We ran r2SCAN meta-GGA on AlScO3 in P2_1/m and found that its avg. NN distance at the Al site (7 neighbors) is 2.111 Å.